| Compound | Space group | Theory | Result |
|---|---|---|---|
| MgCu5Ga7 | Imm2, orthorhombic | r²SCAN | Cu 3d orbital occupancy per atom 9.7; band center ε_3d − E_F of occupied Cu states -3.83 eV; Ga 4s orbital occupancy per atom 1.2; band center ε_4s − E_F of occupied Ga states -6.63 eV; Ga 4p orbital occupancy per atom 2.4; band center ε_4p − E_F of occupied Ga states -4.25 eV |
| Ir2InGa2 | I4/mmm, tetragonal | r²SCAN | reflectance at 450 nm 48 %; reflectance at 550 nm 47 %; reflectance at 633 nm 54 %; reflectance at 650 nm 56 % |